Fd-3m silicon host with oxygen impurities at 3.12% occupancy of the Si site (1.5×10²¹ cm⁻³), periodic array of neutral dopants, at the undoped r2SCAN lattice, a competing form, site symmetry 3m
functional: r2SCAN
remark: not checked against measurements
energy difference from the preferred form (site symmetry mm2): 0.57 eV
average bond length around O: 2.212 Å
minimum nearest-neighbor bond length d_min of O: 1.931 Å
maximum nearest-neighbor (NN) distance d_max of O: 3.053 Å
O displacement from the substitutional site: 0.71 Å

Si:O (Fd-3m, [O] = 3.9×10²⁰ cm⁻³, 0.781% of Si sites), periodic array of neutral dopants, at the undoped r2SCAN lattice, a competing form, site symmetry 3m
functional: r2SCAN
remark: not checked against measurements
energy difference from the preferred form (site symmetry mm2): 0.45 eV
average bond length around O: 2.215 Å
minimum nearest-neighbor bond length d_min of O: 1.924 Å
maximum nearest-neighbor (NN) distance d_max of O: 3.087 Å
O displacement from the substitutional site: 0.73 Å